## Ti6CN (C2/m)
r2SCAN results
number of electrons in occupied 3d states per Ti atom: 2.8
occupied Ti 3d band center relative to the Fermi level: -1.55 eV
number of electrons in occupied 2p states per C atom: 3.4
occupied C 2p band center relative to the Fermi level: -3.61 eV
number of electrons in occupied 2p states per N atom: 4.2
occupied N 2p band center relative to the Fermi level: -5.33 eV